At the r2SCAN+SOC level, Cd substituting for Bi in rhombohedral Bi in R-3m (1 in 32) shows a density of states within about 0.4 eV of the Fermi energy of 0.289 states/eV per atom.

According to PET-MAD-S 1.6 (machine-learned potential), V2CSn MAX phase in P63/mmc (remark: without LO-TO splitting) has a highest optical phonon frequency at Γ of 626 1/cm.

At the PBEsol level, Ga substituting for Sn in BaSnO3 in Imma (1 in 6) shows a substitution energy of 1.55 eV.

According to r2SCAN+SOC, SrAu<sub>2</sub>Ge<sub>2</sub> (110) in #129 (8.9 Å thick film) (remark: doubtful: it includes the strain energy of another functional's geometry) has a γ<sub>surf</sub> of 0.82 J m-2.